Calculated properties

| Crystal | System | Theory | Remark | Average length of the stretching bonds [angstrom] |
|---|---|---|---|---|
| SiO₂(101) (α-cristobalite, 4.9 single silanols/nm²) | band of the Hf-O stretch of O bonded to Hf and Si (mixed with the Si-O stretch of O bonded to Hf and Si; one mode per cell) at the reacting site after the step Hf-O-H* + SiMe3(NMe2) → Hf-O-SiMe3* + HNMe2 (earlier: HfCl4 binds at O-H and loses Cl as HCl, then H2O replaces the grafted group's Cl with OH, releasing HCl (three times)), computational cell 1.6 nm² in area | DFT (PBEsol) | another conformer than in r2SCAN+rVV10; the product may have lower forms | 1.913 |